Simulation summary

| Formula | Symmetry | Case | Theory | Result |
|---|---|---|---|---|
| cubic Cd1 Ir2 Se4 | Fd-3m | - | r2SCAN | energy above competing phases 11 meV/atom |
| trigonal Al1 As2 Be1 Na1 | P3m1 | temperature: 300 | Boltzmann equation in PET-MAD, on a structure that the potential relaxed and DFT didn't | mean width of the phonons, as a share of their frequency, at 300 K by the Boltzmann equation in a learned potential 27.19 % |